Computed values

G0W0@ωB97X-D3(BJ)//ωB97X-D3(BJ) run on gaseous TaCl(NH2), name: amidochlorotantalum (remark: not checked against measurements; a ground state's spin is unsure; spin-contaminated) finished: binding energy of occupied level 7 (counted from the highest, with levels of like energy grouped) = 14.7 eV, binding energy of occupied level 8 (counted from the highest, with levels of like energy grouped) = 17.2 eV, binding energy of occupied level 9 (counted from the highest, with levels of like energy grouped) = 24.5 eV, binding energy of occupied level 10 (counted from the highest, with levels of like energy grouped) = 26.7 eV
G0W0@ωB97X-D3(BJ)//ωB97X-D3(BJ) run on gaseous MoOF3, name: trifluorooxomolybdenum (remark: not checked against measurements) finished: binding energy of occupied level 7 (counted from the highest, with levels of like energy grouped) = 16.2 eV, binding energy of occupied level 8 (counted from the highest, with levels of like energy grouped) = 16.4 eV, binding energy of occupied level 9 (counted from the highest, with levels of like energy grouped) = 16.9 eV, binding energy of occupied level 10 (counted from the highest, with levels of like energy grouped) = 17.1 eV, binding energy of occupied level 11 (counted from the highest, with levels of like energy grouped) = 17.3 eV, binding energy of occupied level 12 (counted from the highest, with levels of like energy grouped) = 17.6 eV
G0W0@ωB97X-D3(BJ)//ωB97X-D3(BJ) run on gaseous CoCp(C4H6), name: (butadiene)(cyclopentadienyl)cobalt (remark: not checked against measurements) finished: binding energy of occupied level 7 (counted from the highest, with levels of like energy grouped) = 9.5 eV, binding energy of occupied level 8 (counted from the highest, with levels of like energy grouped) = 11.3 eV, binding energy of occupied level 9 (counted from the highest, with levels of like energy grouped) = 12.7 eV, binding energy of occupied level 10 (counted from the highest, with levels of like energy grouped) = 12.9 eV, binding energy of occupied level 11 (counted from the highest, with levels of like energy grouped) = 13.1 eV, binding energy of occupied level 12 (counted from the highest, with levels of like energy grouped) = 13.6 eV
G0W0@ωB97X-D3(BJ)//ωB97X-D3(BJ) run on gaseous MnOCl, name: chlorooxomanganese (remark: not checked against measurements; spin-contaminated) finished: binding energy of occupied level 7 (counted from the highest, with levels of like energy grouped) = 12.4 eV, binding energy of occupied level 8 (counted from the highest, with levels of like energy grouped) = 13.8 eV, binding energy of occupied level 9 (counted from the highest, with levels of like energy grouped) = 14.1 eV, binding energy of occupied level 10 (counted from the highest, with levels of like energy grouped) = 14.1 eV, binding energy of occupied level 11 (counted from the highest, with levels of like energy grouped) = 14.2 eV, binding energy of occupied level 12 (counted from the highest, with levels of like energy grouped) = 14.7 eV
G0W0@ωB97X-D3(BJ)//ωB97X-D3(BJ) run on gaseous HfMe(NMe2)2, name: bis(dimethylamido)(methyl)hafnium (remark: not checked against measurements) finished: binding energy of occupied level 7 (counted from the highest, with levels of like energy grouped) = 12.8 eV, binding energy of occupied level 8 (counted from the highest, with levels of like energy grouped) = 13.2 eV, binding energy of occupied level 9 (counted from the highest, with levels of like energy grouped) = 13.2 eV, binding energy of occupied level 10 (counted from the highest, with levels of like energy grouped) = 13.4 eV, binding energy of occupied level 11 (counted from the highest, with levels of like energy grouped) = 13.8 eV, binding energy of occupied level 12 (counted from the highest, with levels of like energy grouped) = 15.1 eV
G0W0@ωB97X-D3(BJ)//ωB97X-D3(BJ) run on gaseous PtMe2(cod), name: (1,5-cyclooctadiene)dimethylplatinum (remark: not checked against measurements) finished: binding energy of occupied level 7 (counted from the highest, with levels of like energy grouped) = 11.7 eV, binding energy of occupied level 8 (counted from the highest, with levels of like energy grouped) = 12.3 eV, binding energy of occupied level 9 (counted from the highest, with levels of like energy grouped) = 12.6 eV, binding energy of occupied level 10 (counted from the highest, with levels of like energy grouped) = 12.9 eV, binding energy of occupied level 11 (counted from the highest, with levels of like energy grouped) = 13.1 eV, binding energy of occupied level 12 (counted from the highest, with levels of like energy grouped) = 13.2 eV
G0W0@ωB97X-D3(BJ)//ωB97X-D3(BJ) run on gaseous Si(OH)4, name: tetrahydroxysilane (remark: not checked against measurements) finished: binding energy of occupied level 7 (counted from the highest, with levels of like energy grouped) = 31.5 eV, binding energy of occupied level 8 (counted from the highest, with levels of like energy grouped) = 32.6 eV
G0W0@ωB97X-D3(BJ)//ωB97X-D3(BJ) run on gaseous AsO2, name: arsenic dioxide (remark: not checked against measurements) finished: binding energy of occupied level 7 (counted from the highest, with levels of like energy grouped) = 14.3 eV, binding energy of occupied level 8 (counted from the highest, with levels of like energy grouped) = 15.3 eV, binding energy of occupied level 9 (counted from the highest, with levels of like energy grouped) = 18.3 eV, binding energy of occupied level 10 (counted from the highest, with levels of like energy grouped) = 19.1 eV, binding energy of occupied level 11 (counted from the highest, with levels of like energy grouped) = 29.3 eV, binding energy of occupied level 12 (counted from the highest, with levels of like energy grouped) = 30.3 eV
G0W0@ωB97X-D3(BJ)//ωB97X-D3(BJ) run on gaseous Ag(PMe3), name: (trimethylphosphine)silver (remark: not checked against measurements) finished: binding energy of occupied level 7 (counted from the highest, with levels of like energy grouped) = 12.5 eV, binding energy of occupied level 8 (counted from the highest, with levels of like energy grouped) = 14.3 eV, binding energy of occupied level 9 (counted from the highest, with levels of like energy grouped) = 14.8 eV, binding energy of occupied level 10 (counted from the highest, with levels of like energy grouped) = 15.5 eV, binding energy of occupied level 11 (counted from the highest, with levels of like energy grouped) = 15.9 eV, binding energy of occupied level 12 (counted from the highest, with levels of like energy grouped) = 18.4 eV
G0W0@ωB97X-D3(BJ)//ωB97X-D3(BJ) run on gaseous SeEtF, name: ethylfluoroselenium finished: binding energy of occupied level 7 (counted from the highest, with levels of like energy grouped) = 15.2 eV, binding energy of occupied level 8 (counted from the highest, with levels of like energy grouped) = 15.9 eV, binding energy of occupied level 9 (counted from the highest, with levels of like energy grouped) = 16.5 eV
G0W0@ωB97X-D3(BJ)//ωB97X-D3(BJ) run on gaseous In(NMe3), name: (trimethylamine)indium (remark: not checked against measurements) finished: binding energy of occupied level 7 (counted from the highest, with levels of like energy grouped) = 13.9 eV, binding energy of occupied level 8 (counted from the highest, with levels of like energy grouped) = 14.7 eV, binding energy of occupied level 9 (counted from the highest, with levels of like energy grouped) = 16.6 eV, binding energy of occupied level 10 (counted from the highest, with levels of like energy grouped) = 16.9 eV, binding energy of occupied level 11 (counted from the highest, with levels of like energy grouped) = 20.4 eV, binding energy of occupied level 12 (counted from the highest, with levels of like energy grouped) = 23.0 eV
G0W0@ωB97X-D3(BJ)//ωB97X-D3(BJ) run on gaseous ZrEtCl, name: chloro(ethyl)zirconium (remark: not checked against measurements; a ground state's spin is unsure) finished: binding energy of occupied level 7 (counted from the highest, with levels of like energy grouped) = 13.7 eV, binding energy of occupied level 8 (counted from the highest, with levels of like energy grouped) = 15.3 eV, binding energy of occupied level 9 (counted from the highest, with levels of like energy grouped) = 15.9 eV, binding energy of occupied level 10 (counted from the highest, with levels of like energy grouped) = 20.2 eV, binding energy of occupied level 11 (counted from the highest, with levels of like energy grouped) = 24.0 eV, binding energy of occupied level 12 (counted from the highest, with levels of like energy grouped) = 35.8 eV
G0W0@ωB97X-D3(BJ)//ωB97X-D3(BJ) run on gaseous SiH3(SMe), name: (methanethiolato)silane finished: binding energy of occupied level 7 (counted from the highest, with levels of like energy grouped) = 17.8 eV
G0W0@ωB97X-D3(BJ)//ωB97X-D3(BJ) run on gaseous Rh(NH3), name: amminerhodium (remark: not checked against measurements) finished: binding energy of occupied level 7 (counted from the highest, with levels of like energy grouped) = 12.9 eV, binding energy of occupied level 8 (counted from the highest, with levels of like energy grouped) = 17.7 eV, binding energy of occupied level 9 (counted from the highest, with levels of like energy grouped) = 28.7 eV
G0W0@ωB97X-D3(BJ)//ωB97X-D3(BJ) run on gaseous TiPhCl3, name: trichloro(phenyl)titanium (remark: not checked against measurements) finished: binding energy of occupied level 7 (counted from the highest, with levels of like energy grouped) = 12.7 eV, binding energy of occupied level 8 (counted from the highest, with levels of like energy grouped) = 13.0 eV, binding energy of occupied level 9 (counted from the highest, with levels of like energy grouped) = 13.1 eV, binding energy of occupied level 10 (counted from the highest, with levels of like energy grouped) = 13.4 eV, binding energy of occupied level 11 (counted from the highest, with levels of like energy grouped) = 14.0 eV, binding energy of occupied level 12 (counted from the highest, with levels of like energy grouped) = 15.0 eV
G0W0@ωB97X-D3(BJ)//ωB97X-D3(BJ) run on gaseous NbO2, name: niobium dioxide (remark: not checked against measurements) finished: binding energy of occupied level 7 (counted from the highest, with levels of like energy grouped) = 13.4 eV, binding energy of occupied level 8 (counted from the highest, with levels of like energy grouped) = 27.0 eV